Calculated properties

PET-OMat-S (machine-learned potential) gives MgMnF₄ (C2/c, no. 15) (remark: without LO-TO splitting) a highest-frequency Γ mode without LO–TO splitting of 462 1/cm.
r2SCAN gives NiNbO₄ (I4₁md, no. 109) (remark: without LO-TO splitting) a highest-frequency Γ mode without LO–TO splitting of 811 1/cm.